compound & space group & system & functional & remark & result \\
\hline
CoPdO₂ delafossite & - & T/K = 300 & r2SCAN+U & metallic, and in good metals electrons carry most of the heat; the lattice part leaves out scattering by electrons, so may be too high & electronic part of the thermal conductivity (WF law, r2SCAN, 300 K) 140 W/m-K; lattice thermal conductivity κL 120 W/m-K; lattice thermal conductivity without isotope scattering 130 W/m-K; lattice thermal conductivity at a grain size of 100 nm 46 W/m-K; lattice thermal diffusivity (D_lat) 42 mm²/s; CV per unit volume 2.82 MJ/(m³ K); heat-capacity-weighted mean anharmonic linewidth relative to frequency (%) 0.22 \\
rhombohedral MgZrO₃ & R3̄ & - & DFT-r2SCAN & - & minimum zirconium–oxygen bond distance d_min 2.03 angstrom; minimum magnesium–oxygen bond distance d_min 2.09 angstrom \\
monoclinic ScOF & P2₁/c & - & DFT-r2SCAN & - & electron Fröhlich coupling constant 8.28; Fröhlich polaron coupling constant for holes 6.12; effective LO phonon energy ħω_LO 75 meV \\
hexagonal Ba₃Co(CN)₃ & P6₃/m & - & DFT-r2SCAN & - & high-frequency edge of the phonon DOS 1755 cm^-1; average phonon wavenumber 415 cm^-1; Debye temperature ΘD based on the mean phonon frequency ⟨ω⟩ 796 K; largest phonon DOS gap 1041 cm^-1; ZPVE 77.1 meV atom⁻¹; mass-specific isochoric heat capacity at 298 K 0.340 J/g·K \\
monoclinic LaTaN₃ & Cm & T/K = 300 & DFT-r2SCAN & - & phonon frequency below which 50% of the heat is carried 61 cm^-1; phonon frequency below which 90% of the heat is carried 204 cm^-1 \\
hexagonal ZnO & P6₃mc & hole-type charge carriers & r2SCAN + SOC & The undoped crystal's own electrons and holes change the coefficient by 10 μV/K or more up to 10¹⁸ per cm³ at 900 K, and the second set's often at heavier doping and lower temperature too. Those values hang on the gap, and on giving electrons and holes the same relaxation time. r2SCAN usually makes a gap too narrow. HSE06 gives these bands a gap of 2.43 eV & thermopower S with 1e+18 carriers/cm³ at 900 K 728 uV/K; thermopower S with 1e+19 carriers/cm³ at 900 K 600 uV/K; thermopower S with 1e+20 carriers/cm³ at 900 K 404 uV/K; thermopower S with 1e+21 carriers/cm³ at 900 K 215 uV/K \\
monoclinic YCd₄O(BO₃)₃ & Cm & - & DFT-r2SCAN & - & barrier height for polarisation switching, upper bound 332 meV atom⁻¹; upper bound on the ideal switching field 226 MV/cm; excess energy of the non-polar reference phase over the polar crystal 332 meV atom⁻¹ \\
tetragonal BaSr₃Bi₂O & I4mm & - & r2SCAN+rVV10 & - & Ba RMS displacement per axis at 0 K 0.042 angstrom; Sr RMS displacement per axis at 0 K 0.044 angstrom; Bi RMS displacement per axis at 0 K 0.036 angstrom; O RMS displacement per axis at 0 K 0.065 angstrom \\